First-principles data

Within r2SCAN, a Si dangling bond (backed by three O) with added F near the interface of nitrided SiO2 on Si(001) (5.9 angstroms inside the SiO2 (amorphous) from interface 1) (remark: one site in one model; the site was built around H, so may be tight; a lower structure may be missing; not checked against measurements) is found to have a binding energy (positive if bound) relative to interstitial F 5.5 Å into the amorphous SiO2 (Fermi level at the VBM of Si) of 3.97 eV, a binding energy (positive if bound) relative to interstitial F 5.5 Å into the amorphous SiO2 (Fermi level at mid-gap of Si) of 3.59 eV and a binding energy (positive if bound) relative to interstitial F 5.5 Å into the amorphous SiO2 (Fermi level at the CBM of Si) of 3.21 eV.